First-principles data

We ran DFT-r2SCAN on orthorhombic Tm2Ni2Al (Immm) and found that its near-Fermi-level density of states (DOS, window half-width ≈ 0.2 eV) is 1.592 states/eV per atom, its spin polarization near the Fermi level is -60.76 % and its highest spin moment of any atom is 1.631 Bohr magnetons.
When a (010)-oriented monoclinic Cd4SSe3 surface (C2/m) (3.9 Å film) is calculated with DFT-PBEsol, the electron affinity χ is 4.30 eV.
We ran DFT-HSE06 on I substituting for Cl in Sr2CN2ClBr (Cm) (1 in 6) and found that its theoretical largest energy gap near the Fermi level is 5.187 eV and its theoretical electronic gap between occupied and empty levels is 5.187 eV.
We ran DFT-r2SCAN on Zr substituting for Nb (15-fold site) in Nb6Zn7 (R-3m) (1 in 24) and found that its energy of substitution is -0.20 eV.